Calculated properties

F on O's site next to a vacancy of Al in rhombohedral LaAlO3 (R-3c) was studied in hybrid DFT (HSE06) (remark: the host may rearrange around F_O–v_Al(+2); a level of F_O–v_Al may be missing; shallow levels aren't counted), where its highest stable charge equals 2 e.